DFT results

[HSE06 on r2SCAN geometries] amorphous In-Zn oxide (In:Zn = 1:5), Zn atom (bonded to 5 O at 2.02 to 2.29 Å), defect-free, quenched sample 3 (remark: such values missed their lab check; a learned potential made the glass): quadrupole coupling C_Q of ⁶⁷Zn = 9.9 MHz
[HSE06 on r2SCAN geometries] amorphous Ga-Zn mixed oxide with a molar Ga-to-Zn ratio of 1:5, Zn atom (bonded to 4 O; 3.07 Å from the defect) at interstitial H (charge -1; as H on metal; nearest metals Zn at 1.6 Å, Zn at 1.7 Å, Zn at 2.4 Å, Zn at 2.4 Å and Zn at 3.0 Å) (remark: such values missed their lab check; a learned potential made the glass; usually not the lowest form at this charge): quadrupole coupling C_Q of ⁶⁷Zn = -20.4 MHz
[r2SCAN] amorphous In-Zn oxide (In:Zn = 1:2), Zn atom (bonded to 5 O at 1.98 to 2.19 Å), defect-free, quenched sample 3 (remark: such values missed their lab check; a learned potential made the glass): quadrupole coupling C_Q of ⁶⁷Zn = -6.9 MHz, field-gradient asymmetry η = 0.63
[r2SCAN] amorphous Ga-Zn oxide (Ga:Zn = 1:1), Zn atom (bonded to 4 O; 2.93 Å from the defect) at interstitial H (charge -1; as a hydroxyl; nearest metals Zn at 2.5 Å, Ga at 2.6 Å, Ga at 2.6 Å, Zn at 2.7 Å and Zn at 2.9 Å) (remark: such values missed their lab check; a learned potential made the glass; metals trap two of the electrons): quadrupole coupling C_Q of ⁶⁷Zn = -20.1 MHz, field-gradient asymmetry η = 0.86
[r2SCAN] amorphous Ga-Zn mixed oxide with a molar Ga-to-Zn ratio of 1:2, Zn atom (bonded to 3 O and 1 H; to 4 O without the defect; 1.76 Å from the defect) at an O vacancy holding two H (charge 0; as two H on metals; the missing O was bonded to 1 Ga and 3 Zn; nearest metals Zn at 2.0 Å, Ga at 2.2 Å, Zn at 2.3 Å, Zn at 2.3 Å and Ga at 3.3 Å) (remark: such values missed their lab check; a learned potential made the glass; the sign means little, as η is near 1): quadrupole coupling C_Q of ⁶⁷Zn = -30.8 MHz, field-gradient asymmetry η = 0.90
[r2SCAN] In-Ga-Zn oxide (amorphous, 2:1:3 metal atomic ratio), Zn atom (bonded to 4 O; 3.97 Å from the defect) at an O vacancy (charge +2; the missing O was bonded to 1 Ga and 3 Zn; nearest metals Zn at 2.2 Å, Ga at 2.2 Å, Zn at 2.2 Å, Zn at 2.6 Å and Ga at 3.2 Å) (remark: such values missed their lab check; a learned potential made the glass; includes a lasting rearrangement of the glass): quadrupole coupling C_Q of ⁶⁷Zn = 23.1 MHz, field-gradient asymmetry η = 0.72
[r2SCAN] amorphous In-Zn oxide (In:Zn = 1:3), Zn atom (bonded to 4 O at 1.92 to 2.00 Å), defect-free, quenched sample 6 (remark: such values missed their lab check; a learned potential made the glass): quadrupole coupling C_Q of ⁶⁷Zn = -16.0 MHz, field-gradient asymmetry η = 0.55